{"formula": "bare Co(0001) slab", "case": "surface Co atom (bonded to 9 Co, and to O of the adsorbate; 0.1 Å above the adsorbate-free surface's top heavy atom; one of 4 alike) beside intact adsorbed MoO2Cl2, coverage 1.19 per nm²", "xc": "r2SCAN ΔSCF on r2SCAN+rVV10 geometries", "remark": "its lab check passed, but had no case like this; partly dissociated, with a bond stretched by over 18%; at best metastable, as a reacted form is lower; about the mean of a spin-split line", "binding energy offset of the cobalt 2p3/2 photoemission peak from the substrate's own peak [eV]": -0.09, "ΔBE_initial(Co 2p3/2) vs. substrate peak [eV]": -0.11, "Co 2p3/2 final-state shift vs. the substrate line [eV]": 0.02}
{"formula": "pristine am-InGaZnO4 surface", "case": "Co atom (bonded to 7 C, and to Ga of the surface) of intact adsorbed CoCp(CO)2, coverage 0.86 per nm²", "xc": "PBEsol ΔSCF on r2SCAN+rVV10 geometries", "remark": "not checked against measurements; one small patch, and a learned potential made the glass; a bond of the surface opens; less sure for a transition metal in a compound", "core-level Co 2p3/2 binding-energy shift (relative to Co bonded to 7 C in gaseous CoCp(CO)2) [eV]": -0.15}
{"formula": "clean CoSi2(111) surface with Si–Co–Si trilayer termination", "case": "surface Co atom (bonded to 7 Si, and to Si of the adsorbate; 0.4 Å below the adsorbate-free surface's top heavy atom) beside reacted SiF4 (split into F3Si (on Co) and F (on Si)), coverage 0.91 per nm²", "xc": "PBEsol ΔSCF on r2SCAN+rVV10 geometries", "remark": "its lab check passed, but had no case like this; other products may be lower", "binding energy offset of the cobalt 2p3/2 photoemission peak from the substrate's own peak [eV]": 0.11}
{"formula": "bare Ir(111) slab", "case": "Co atom (bonded to 5 C, and to 3 Ir of the surface) of intact adsorbed CoCp2, coverage 0.98 per nm²", "xc": "r2SCAN ΔSCF on r2SCAN+rVV10 geometries", "remark": "not checked against measurements; partly dissociated, with a bond stretched by over 18%; less sure for a transition metal in a compound", "core-level Co 2p3/2 binding-energy shift (relative to Co bonded to 7 C in gaseous CoCp(CO)2, after adding the adsorbate-free surface's work function) [eV]": -2.38, "initial-state part of the Co 2p3/2 shift (relative to Co bonded to 7 C in gaseous CoCp(CO)2, after adding the adsorbate-free surface's work function) [eV]": 0.85, "final-state (screening) part of the Co 2p3/2 shift (relative to Co bonded to 7 C in gaseous CoCp(CO)2, after adding the adsorbate-free surface's work function) [eV]": -3.23}
{"formula": "F/a-Al2O3 at 7.2 F atoms nm⁻²", "case": "Co atom (bonded to 7 C) of intact adsorbed CoCp(CO)2, coverage 0.90 per nm²", "xc": "r2SCAN ΔSCF on r2SCAN+rVV10 geometries", "remark": "not checked against measurements; one small patch, and a learned potential made the glass; the surface is metastable, as it has a lower form; a bond of the surface opens; less sure for a transition metal in a compound", "core-level Co 2p3/2 binding-energy shift (relative to Co bonded to 7 C in gaseous CoCp(CO)2) [eV]": 0.82, "initial-state part of the Co 2p3/2 shift (relative to Co bonded to 7 C in gaseous CoCp(CO)2) [eV]": 1.63, "final-state (screening) part of the Co 2p3/2 shift (relative to Co bonded to 7 C in gaseous CoCp(CO)2) [eV]": -0.81}